| Compound | Space group | Functional | Electron effective mass [m₀] |
|---|---|---|---|
| K₂PbCl₆ (potassium hexachloroplumbate(IV)) | P-3m1, no. 164 | r2SCAN | 0.53 |
| HfCdCu₂Se₂Te₂ | Fmm2, no. 42 | r2SCAN+D3(BJ) | 0.60 |